Mg6CuGaO8 (space group P4/mmm, tetragonal), neutral oxygen-site vacancy (next to 2 Ga and 4 Mg), calculated in a cell of 32 atoms | PBEsol | N(E) within ~0.4 eV of EF 0.087 states/eV per atom
InGaSe3 (space group P21/m, monoclinic) | GAM (remark: doubtful) | mean clamped-ion dielectric constant 8.739 | static refractive index n(0) averaged over directions 2.956
CuBiO2(010) slab (space group C2/m, monoclinic), 3.6 Å thick film | HISS | computed VBM–CBM gap 3.32 eV
CrMoFe (space group Cmmm) | vdW-DF (remark: doubtful: it includes the strain energy of another functional's geometry) | energy of mixing ΔE_mix (reference states: Cr2Fe and Mo2Fe, both in space group Fmmm) -34.53 meV atom⁻¹
TiW3(010) slab (space group Immm, orthorhombic), 8.9 Å thick film | PBEsol | E_vac − EF 4.80 eV
NbCl2I2 (space group Immm, orthorhombic), neutral antisite iodine on the chlorine sublattice, calculated in a cell of 40 atoms | PBEsol | computed largest gap near EF 0.850 eV | computed E_gap (HOMO-LUMO) 0.850 eV
Ca3N2 (space group P-3m1), (11-20) surface, 9.6 Å film | HSE06 | IP 3.22 eV
Fe7Ni2, (0001) film, about 7 Å thick ({111} on the underlying cubic axes), with Ru for the outermost Fe | r2SCAN | net magnetic moment μ 2.21 μ_B/atom